amorphous InGaZnO4 of low density (4.75 g/cm³), Zn atom (neighbours O at 1.89, 1.91, 2.04 and 2.12 Å; nearest metal Ga at 3.05 Å; 2.32 Å from the defect) at interstitial H (charge +1; as a hydroxyl; nearest metals Zn at 2.3 Å, Zn at 2.4 Å, In at 2.6 Å, Zn at 2.7 Å and Ga at 2.9 Å) by r2SCAN meta-GGA (remark: not checked against measurements; a learned potential made the glass; without the cell's charged background, about 0.2 eV higher per unit of positive charge; with the core hole its sign may differ) -> ΔEB(Zn 1s, initial state) with respect to the pristine-film Zn average 0.14 eV, defect-induced initial-state shift in the Zn 1s binding energy of the same atom 0.65 eV
a-InZnO (In:Zn = 1:3), Zn atom (bonded to 4 O; 3.35 Å from the defect) at interstitial H (charge -1; as H on metal; nearest metals Zn at 1.6 Å, Zn at 1.8 Å, Zn at 1.8 Å, Zn at 2.5 Å and Zn at 3.3 Å) by r2SCAN meta-GGA (remark: not checked against measurements; a learned potential made the glass; usually not the lowest form at this charge; without the cell's charged background, about 0.2 eV higher per unit of positive charge; with the core hole its sign may differ) -> ΔEB(Zn 1s, initial state) with respect to the pristine-film Zn average 0.02 eV, defect-induced initial-state shift in the Zn 1s binding energy of the same atom -0.18 eV
non-crystalline In–Ga–Zn oxide with [In]:[Ga]:[Zn] = 1:3:6, Zn atom (bonded to 4 O; 3.75 Å from the defect) at an O vacancy (charge +2; the missing O was bonded to 1 In and 2 Zn; nearest metals In at 2.3 Å, Zn at 2.6 Å, Zn at 2.9 Å, Zn at 2.9 Å and Zn at 3.1 Å) by r2SCAN meta-GGA (remark: not checked against measurements; a learned potential made the glass; without the cell's charged background, about 0.2 eV higher per unit of positive charge; with the core hole its sign may differ) -> ΔEB(Zn 1s, initial state) with respect to the pristine-film Zn average -0.03 eV, defect-induced initial-state shift in the Zn 1s binding energy of the same atom 0.10 eV
non-crystalline In–Ga–Zn oxide with [In]:[Ga]:[Zn] = 1:1:4, Zn atom (bonded to 5 O; to 6 O without the defect; 3.30 Å from the defect) at an O vacancy (charge +2; the missing O was bonded to 1 In and 3 Zn; nearest metals Zn at 2.0 Å, Zn at 2.3 Å, In at 2.4 Å, Zn at 2.6 Å and Zn at 3.3 Å) by r2SCAN meta-GGA (remark: not checked against measurements; a learned potential made the glass; without the cell's charged background, about 0.2 eV higher per unit of positive charge; with the core hole its sign may differ) -> ΔEB(Zn 1s, initial state) with respect to the pristine-film Zn average -0.09 eV, defect-induced initial-state shift in the Zn 1s binding energy of the same atom -0.09 eV
amorphous Ga-Zn oxide (Ga:Zn = 1:2), Zn atom (bonded to 4 O; 3.13 Å from the defect) at an O vacancy (charge +2; the missing O was bonded to 2 Ga and 2 Zn; nearest metals Zn at 1.6 Å, Zn at 2.1 Å, Ga at 2.4 Å, Ga at 2.9 Å and Zn at 3.1 Å) by r2SCAN meta-GGA (remark: not checked against measurements; a learned potential made the glass; includes a lasting rearrangement of the glass; without the cell's charged background, about 0.2 eV higher per unit of positive charge; with the core hole its sign may differ) -> ΔEB(Zn 1s, initial state) with respect to the pristine-film Zn average 0.23 eV, defect-induced initial-state shift in the Zn 1s binding energy of the same atom -0.05 eV
a-InZnO (In:Zn = 1:5), Zn atom (neighbours O at 1.89, 1.96 and 2.00 Å; H at 1.71 Å; nearest metal Zn at 2.77 Å; 1.71 Å from the defect) at an O vacancy holding one H (charge +1; as H on metal; the missing O was bonded to 1 In and 3 Zn; nearest metals Zn at 1.9 Å, Zn at 2.0 Å, In at 2.4 Å, Zn at 2.8 Å and Zn at 3.1 Å) by r2SCAN meta-GGA (remark: not checked against measurements; a learned potential made the glass; without the cell's charged background, about 0.2 eV higher per unit of positive charge; with the core hole its sign may differ) -> ΔEB(Zn 1s, initial state) with respect to the pristine-film Zn average 0.73 eV, defect-induced initial-state shift in the Zn 1s binding energy of the same atom 0.69 eV
amorphous In-Ga-Zn oxide (In:Ga:Zn = 1:3:2), Zn atom (neighbours O at 2.02, 2.08, 2.19 and 2.40 Å; H at 1.58 Å; nearest metal Zn at 2.81 Å; 1.58 Å from the defect) at interstitial H (charge -1; as H on metal; nearest metals Zn at 1.6 Å, Ga at 2.2 Å, Zn at 2.7 Å, Ga at 2.9 Å and In at 3.0 Å) by r2SCAN meta-GGA (remark: not checked against measurements; a learned potential made the glass; usually not the lowest form at this charge; without the cell's charged background, about 0.2 eV higher per unit of positive charge; with the core hole its sign may differ) -> ΔEB(Zn 1s, initial state) with respect to the pristine-film Zn average 0.15 eV, defect-induced initial-state shift in the Zn 1s binding energy of the same atom -0.09 eV
amorphous Ga-Zn oxide (Ga:Zn = 1:5), Zn atom (bonded to 4 O; to 3 O without the defect; 2.52 Å from the defect) at interstitial H (charge -1; as a hydroxyl; nearest metals Zn at 2.3 Å, Zn at 2.4 Å, Ga at 2.5 Å, Zn at 2.5 Å and Zn at 2.6 Å) by r2SCAN meta-GGA (remark: not checked against measurements; a learned potential made the glass; it may ionize in a larger cell; metals trap two of the electrons, and in HSE06 such forms are almost never as stable as charge +1; includes a lasting rearrangement of the glass; without the cell's charged background, about 0.2 eV higher per unit of positive charge; with the core hole its sign may differ) -> ΔEB(Zn 1s, initial state) with respect to the pristine-film Zn average 0.23 eV, defect-induced initial-state shift in the Zn 1s binding energy of the same atom -0.43 eV
non-crystalline In–Ga–Zn oxide with [In]:[Ga]:[Zn] = 5:1:6, Zn atom (bonded to 4 O; 3.44 Å from the defect) at an O vacancy holding one H (charge -1; as H on metal; the missing O was bonded to 2 In and 2 Zn; nearest metals In at 1.6 Å, In at 1.9 Å, In at 2.5 Å, Zn at 2.5 Å and Zn at 2.8 Å) by r2SCAN meta-GGA (remark: not checked against measurements; a learned potential made the glass; it may ionize in a larger cell; metals trap two of the electrons, and in HSE06 such forms are almost never as stable as charge +1; includes a lasting rearrangement of the glass; without the cell's charged background, about 0.2 eV higher per unit of positive charge; with the core hole its sign may differ) -> ΔEB(Zn 1s, initial state) with respect to the pristine-film Zn average 0.03 eV, defect-induced initial-state shift in the Zn 1s binding energy of the same atom -0.02 eV
non-crystalline In–Ga–Zn oxide with [In]:[Ga]:[Zn] = 2:1:1, Zn atom (bonded to 3 O and 1 H; to 4 O without the defect; 1.94 Å from the defect) at an O vacancy holding two H (charge 0; as two H on metals; the missing O was bonded to 3 In and 1 Zn; nearest metals In at 2.0 Å, In at 2.2 Å, In at 2.3 Å, Zn at 3.1 Å and Ga at 3.6 Å) by r2SCAN meta-GGA (remark: not checked against measurements; a learned potential made the glass; with the core hole its sign may differ) -> ΔEB(Zn 1s, initial state) with respect to the pristine-film Zn average 0.90 eV, defect-induced initial-state shift in the Zn 1s binding energy of the same atom 1.01 eV
non-crystalline In–Ga–Zn oxide with [In]:[Ga]:[Zn] = 2:1:3, Zn atom (bonded to 5 O; 3.28 Å from the defect) at an O vacancy holding one H (charge +1; as H on metal; the missing O was bonded to 1 In, 1 Ga and 2 Zn; nearest metals Ga at 1.8 Å, Zn at 2.0 Å, Zn at 2.4 Å, In at 2.6 Å and Zn at 3.5 Å) by r2SCAN meta-GGA (remark: not checked against measurements; a learned potential made the glass; without the cell's charged background, about 0.2 eV higher per unit of positive charge; with the core hole its sign may differ) -> ΔEB(Zn 1s, initial state) with respect to the pristine-film Zn average 0.23 eV, defect-induced initial-state shift in the Zn 1s binding energy of the same atom 0.02 eV
non-crystalline In–Ga–Zn oxide with [In]:[Ga]:[Zn] = 3:1:2, Zn atom (neighbours O at 1.87, 1.97, 1.98 and 2.01 Å; nearest metal Zn at 2.85 Å), defect-free, melt-quenched sample 5 by r2SCAN meta-GGA (remark: not checked against measurements; a learned potential made the glass) -> ΔEB(Zn 1s, initial state) with respect to the pristine-film Zn average -0.06 eV
non-crystalline In–Ga–Zn oxide with [In]:[Ga]:[Zn] = 4:2:3, Zn atom (bonded to 4 O; 3.86 Å from the defect) at an O vacancy (charge +2; the missing O was bonded to 2 In and 2 Zn; nearest metals In at 2.2 Å, Zn at 2.3 Å, Zn at 2.4 Å, In at 2.5 Å and In at 3.4 Å) by r2SCAN meta-GGA (remark: not checked against measurements; a learned potential made the glass; without the cell's charged background, about 0.2 eV higher per unit of positive charge; with the core hole its sign may differ) -> ΔEB(Zn 1s, initial state) with respect to the pristine-film Zn average 0.26 eV, defect-induced initial-state shift in the Zn 1s binding energy of the same atom 0.15 eV
non-crystalline In–Ga–Zn oxide with [In]:[Ga]:[Zn] = 5:1:3, Zn atom (with a share of the trapped electrons; neighbours O at 1.93, 2.13 and 2.35 Å; nearest metal In at 2.79 Å; 1.62 Å from the defect) at an O vacancy (charge 0; the missing O was bonded to 3 In and 1 Zn; nearest metals Zn at 1.6 Å, In at 2.0 Å, In at 2.2 Å, In at 2.4 Å and In at 3.6 Å) by r2SCAN meta-GGA (remark: not checked against measurements; a learned potential made the glass; it may ionize in a larger cell; with the core hole its sign may differ) -> ΔEB(Zn 1s, initial state) with respect to the pristine-film Zn average 1.02 eV, defect-induced initial-state shift in the Zn 1s binding energy of the same atom 0.43 eV
non-crystalline In–Ga–Zn oxide with [In]:[Ga]:[Zn] = 1:1:2, Zn atom (bonded to 4 O; 3.57 Å from the defect) at interstitial H (charge -1; as a hydroxyl; nearest metals Zn at 2.4 Å, Zn at 2.5 Å, In at 2.7 Å, Zn at 2.8 Å and Zn at 3.3 Å) by r2SCAN meta-GGA (remark: not checked against measurements; a learned potential made the glass; metals trap two of the electrons, and in HSE06 such forms are almost never as stable as charge +1; includes a lasting rearrangement of the glass; without the cell's charged background, about 0.2 eV higher per unit of positive charge; with the core hole its sign may differ) -> ΔEB(Zn 1s, initial state) with respect to the pristine-film Zn average -0.25 eV, defect-induced initial-state shift in the Zn 1s binding energy of the same atom 0.30 eV
non-crystalline In–Ga–Zn oxide with [In]:[Ga]:[Zn] = 2:2:1, Zn atom (bonded to 4 O; 3.17 Å from the defect) at interstitial H (charge +1; as a hydroxyl; nearest metals Ga at 2.3 Å, Ga at 2.5 Å, Zn at 2.6 Å, In at 2.7 Å and Zn at 3.2 Å) by r2SCAN meta-GGA (remark: not checked against measurements; a learned potential made the glass; without the cell's charged background, about 0.2 eV higher per unit of positive charge; with the core hole its sign may differ) -> ΔEB(Zn 1s, initial state) with respect to the pristine-film Zn average 0.19 eV, defect-induced initial-state shift in the Zn 1s binding energy of the same atom 0.14 eV
amorphous In-Ga-Zn oxide (In:Ga:Zn = 3:1:1), Zn atom (neighbours O at 1.96, 2.01 and 2.04 Å; H at 1.69 Å; nearest metal In at 3.10 Å; 1.69 Å from the defect) at an O vacancy holding two H (charge 0; as two H on metals; the missing O was bonded to 2 In and 2 Zn; nearest metals Zn at 1.9 Å, In at 2.2 Å, Zn at 2.5 Å, In at 2.5 Å and Zn at 3.0 Å) by r2SCAN meta-GGA (remark: not checked against measurements; a learned potential made the glass; with the core hole its sign may differ) -> ΔEB(Zn 1s, initial state) with respect to the pristine-film Zn average 0.31 eV, defect-induced initial-state shift in the Zn 1s binding energy of the same atom 0.46 eV
amorphous In-Zn oxide (In:Zn = 1:1), Zn atom (bonded to 4 O; 3.21 Å from the defect) at interstitial H (charge -1; as a hydroxyl; nearest metals In at 2.3 Å, In at 2.7 Å, Zn at 2.8 Å, In at 2.8 Å and Zn at 3.0 Å) by r2SCAN meta-GGA (remark: not checked against measurements; a learned potential made the glass; it may ionize in a larger cell; metals trap two of the electrons, and in HSE06 such forms are almost never as stable as charge +1; includes a lasting rearrangement of the glass; without the cell's charged background, about 0.2 eV higher per unit of positive charge; with the core hole its sign may differ) -> ΔEB(Zn 1s, initial state) with respect to the pristine-film Zn average -0.01 eV, defect-induced initial-state shift in the Zn 1s binding energy of the same atom 0.09 eV